BEEF-vdW run on fluorite-type PtAl₂(3 1 1) surface, slab thickness = 3.6 Å finished: density of states within about 0.2 eV of the Fermi level = 0.713 states/eV per atom
DFT (r2SCAN) run on Pt₇Au₂(0001) surface [P3̄1m, #162], slab thickness = 20.6 Å finished: density of states within about 0.2 eV of the Fermi level = 1.299 states/eV per atom
DFT (PBEsol) run on GdCo₂B₂C(1 0 0) surface [I4/mmm, #139], slab thickness = 7.0 Å finished: density of states within about 0.2 eV of the Fermi level = 0.689 states/eV per atom, spin polarisation near the Fermi level = 12.65 %, largest spin moment on one atom = 6.776 μB
OFR2 run on HfNi₂Te₃(0 0 1) surface [C2/m, #12], slab thickness = 21.3 Å finished: density of states within about 0.2 eV of the Fermi level = 0.867 states/eV per atom
DFT (r2SCAN) run on PdNiGe(101̄0) surface [P6̄2m, #189], slab thickness = 10.8 Å finished: density of states within about 0.2 eV of the Fermi level = 0.416 states/eV per atom
HSE03 run on SrRhZn(1 0 0) surface [P4/nmm, #129], slab thickness = 6.7 Å finished: density of states within about 0.2 eV of the Fermi level = 0.306 states/eV per atom
DFT (LDA) run on SrMgPt₂Zn(1 0 0) surface [I4̄m2, #119], slab thickness = 4.2 Å finished: density of states within about 0.2 eV of the Fermi level = 0.322 states/eV per atom
DFT (PBEsol) run on TiVInC(101̄0) surface [P6₃mc, #186], slab thickness = 13.2 Å finished: density of states within about 0.2 eV of the Fermi level = 0.733 states/eV per atom, spin polarisation near the Fermi level = 3.34 %, largest spin moment on one atom = 0.806 μB
hybrid DFT (HSE06) run on Fe₄Co₃PtNi₂ [Amm2, #38] finished: density of states within about 0.2 eV of the Fermi level = 0.330 states/eV per atom, spin polarisation near the Fermi level = -36.36 %, largest spin moment on one atom = 3.314 μB
TM run on Sc2PdSi2 [P4/mbm], (100) surface, 9.5 Å film finished: density of states within about 0.2 eV of the Fermi level = 0.654 states/eV per atom
MS-B86bl run on MgPtGa₃ [I4mm, #107] finished: density of states within about 0.2 eV of the Fermi level = 0.333 states/eV per atom
DFT (PBEsol) run on Pt₄Cu₅(1 0 0) surface [I4/mmm, #139], slab thickness = 15.8 Å finished: density of states within about 0.2 eV of the Fermi level = 0.800 states/eV per atom
optB86b-vdW run on TiCoAl [Cmcm, #63] finished: density of states within about 0.2 eV of the Fermi level = 0.722 states/eV per atom
hybrid DFT (HSE06) run on InGeTe₃(0 1 0) surface [P2₁/m, #11], slab thickness = 8.5 Å finished: density of states within about 0.2 eV of the Fermi level = 0.209 states/eV per atom
r2SCAN+rVV10 run on La₃Pt₂NiIn₃(101̄0) surface [P6̄2m, #189], slab thickness = 19.7 Å finished: density of states within about 0.2 eV of the Fermi level = 0.773 states/eV per atom
hybrid DFT (HSE06) run on La₂Au(0 0 1) surface [Pnma, #62], slab thickness = 9.4 Å finished: density of states within about 0.2 eV of the Fermi level = 0.939 states/eV per atom
hybrid DFT (HSE06) run on YPt₂Sn, thin film exposing the (101̄0) face, ~12 Å thick finished: density of states within about 0.2 eV of the Fermi level = 0.338 states/eV per atom
r2SCAN+rVV10 run on D023 MgAg₃ [I4/mmm, #139] finished: density of states within about 0.2 eV of the Fermi level = 0.235 states/eV per atom
mTASK run on LaScSe₂(112̄0) surface [R3̄m, #166], slab thickness = 11.9 Å finished: density of states within about 0.2 eV of the Fermi level = 0.400 states/eV per atom
DFT (PBEsol) run on Mg₂YAg, thin film exposing the (110) face, ~7 Å thick finished: density of states within about 0.2 eV of the Fermi level = 0.885 states/eV per atom
BEEF-vdW run on W₇Cr₆(101̄1) surface [R3̄m, #166], slab thickness = 12.4 Å finished: density of states within about 0.2 eV of the Fermi level = 1.038 states/eV per atom
DFT (PBEsol) run on Y₂RuFe₃(101̄0) surface [P6₃/mmc, #194], slab thickness = 8.7 Å finished: density of states within about 0.2 eV of the Fermi level = 1.187 states/eV per atom, spin polarisation near the Fermi level = -19.70 %, largest spin moment on one atom = 2.065 μB
rMS-RPBEl run on WRh₅(101̄0) surface [P6̄2m, #189], slab thickness = 16.3 Å finished: density of states within about 0.2 eV of the Fermi level = 1.197 states/eV per atom
WC run on LaY4Al2 [R-3m], (10-11) surface, 13.5 Å film finished: density of states within about 0.2 eV of the Fermi level = 1.488 states/eV per atom
WC run on Nb₅In₂(0 0 1) surface [C2/m, #12], slab thickness = 14.7 Å finished: density of states within about 0.2 eV of the Fermi level = 0.982 states/eV per atom
HSE12s run on SrNiGa3 [I4mm], (100) surface, 4.3 Å film finished: density of states within about 0.2 eV of the Fermi level = 0.571 states/eV per atom
DFT (r2SCAN) run on Co₂Pd₂Ni₅, thin film exposing the (100) face, with a thickness of about 10 Å, orientation given in the ordered crystal's own axes finished: density of states within about 0.2 eV of the Fermi level = 1.014 states/eV per atom, spin polarisation near the Fermi level = -71.09 %, largest spin moment on one atom = 2.231 μB
rev-vdW-DF2 run on SrRhGa3 [I4mm] finished: density of states within about 0.2 eV of the Fermi level = 0.534 states/eV per atom
hybrid DFT (HSE06) run on Hf₃SiN(1 1 0) surface [Cmcm, #63], slab thickness = 9.6 Å finished: density of states within about 0.2 eV of the Fermi level = 0.416 states/eV per atom
DFT (r2SCAN) run on Zr₂AuC(1 0 0) surface [Cmcm, #63], slab thickness = 8.1 Å finished: density of states within about 0.2 eV of the Fermi level = 0.613 states/eV per atom
DFT (LDA) run on MnN [I4/m], (110) surface, 10.5 Å film finished: density of states within about 0.2 eV of the Fermi level = 0.757 states/eV per atom
hybrid DFT (HSE06) run on HfCuGe₂(1 0 1) surface [P4/nmm, #129], slab thickness = 10.4 Å finished: density of states within about 0.2 eV of the Fermi level = 0.332 states/eV per atom